compound  space group  case  theory  remark  result
gas-phase ion-pair formation e⁻ + SiCl2(PMe3) → SiCl2⁻ + PMe3⁺ + e⁻  -  -  B2GP-PLYP-D3(BJ)//ωB97X-D3(BJ)  not checked against measurements  0 K thermochemical limit for the reaction 7.69 eV
RuAl(110) (clean surface)  -  F atom (bonded to Mo, and to Ru of the surface) of intact adsorbed MoF6, coverage 1.00 per nm²  r²SCAN+rVV10  partly dissociated, with a bond stretched by over 18%; at best metastable, as a reacted form is lower  F-Mo bond distance 1.93 Å; F(adsorbate)-Ru(surface) bond distance 2.25 Å; height relative to the topmost heavy atom of the surface before adsorption 2.2 Å
reaction Ru(cymene)(tmm)(g) + 2 CH3OH(g) → Ru(s) + 7 C2H4(g) + 2 CO(g)  -  cymene: p-cymene, tmm: trimethylenemethane  CCSD(T) with measured sublimation enthalpies  -  Δ_rH(298 K) 4.01 eV
Mg1 O1  -  boron substituting for magnesium (B_Mg), charge 0, spin 1/2, about C3v symmetry, nucleus: Mg with 6 O at 2.03 to 2.12 Å and 1 B at 2.53 Å, 2.53 Å from the atom with the most spin, mean of 3 alike  PBEsol on HSE06 geometries  -  C_Q(²⁵Mg) -1.25 MHz; spin-up minus spin-down electron count in the atom's Voronoi cell 0.008 electrons
Chevrel-phase YMo6S8  R-3  r2SCAN structure  DFT (PBEsol)  -  resistivity–mean free path product for transport along a, constant-λ approximation 97.9 ×10⁻¹⁶ Ω m²; (ρ₀λ)_c, constant mean free path 23.3 ×10⁻¹⁶ Ω m²; ρλ product (constant mean free path, from the direction-averaged conductivity) 47.3 ×10⁻¹⁶ Ω m²
reduced-density amorphous InGaZnO4 (ρ = 5.24 g cm⁻³)  -  O atom (neighbours Ga at 1.84 Å (which has 4 O), Zn at 1.89 Å (4 O), In at 2.20 Å (5 O)), defect-free, quenched sample 4, 1 eV broadening, energy scale calibrated to ZnO's measured peak  LAK with a full core hole on r²SCAN geometries  such values missed their lab check; a learned potential made the glass  O K-edge onset energy (σ = 0.25 Mb) 531.54 eV; O K-edge XAS centroid (528–548 eV) 538.28 eV; O K-edge XAS peak position (1st of 3 peaks) 534.9 eV; energy of the 2nd of 3 peaks in the O K-edge XANES 537.1 eV; O K-edge XAS peak energy E_peak (3rd of 3) 540.9 eV
Al1 Cu1  C2/m, #12  antisite copper on the aluminum sublattice (Cu_Al), the 2d Al site, cell with β = 125°  LAK + defect scattering theory  not checked against measurements  orientationally averaged specific residual resistivity (dilute limit) 2.82 μΩ cm per at.%
Ir/Ir(111), single adatom at an A-type step with alternating Ir and Ni edge atoms  -  -  transition-state theory on RPBE with PBEsol's prefactor  the same calculation in r2SCAN+rVV10 missed its lab check on barriers; the adatom is metastable, as it's lower once it enters or rearranges the surface; the added element's arrangement is assumed; the prefactor is assumed, and may be tenfold off  per-path rate constant for interlayer exchange down the step at 25 °C 2.9e+08 s⁻¹; per-path rate constant for interlayer exchange down the step at 100 °C 1.9e+09 s⁻¹; per-path rate constant for interlayer exchange down the step at 250 °C 1.6e+10 s⁻¹; per-path rate constant for interlayer exchange down the step at 400 °C 5.1e+10 s⁻¹